Simulation summary

LDA predicts that α-LiAlO₂ (+2.4% equibiaxial strain in (0001)) has a mean electronic dielectric constant ε∞ of 3.158, a static refractive index n(0) averaged over directions of 1.777 and an optical birefringence (extraordinary minus ordinary) of -0.074. In experiments on unstrained LiAlO2 (phase not stated), the refractive index is 1.624 (at 589 nm, in the basal plane).

PBEsol gives Ge₃N₄ (P31c) (remark: doubtful) a direction-averaged hole mass mh (harmonic mean) of 1.364 m_0.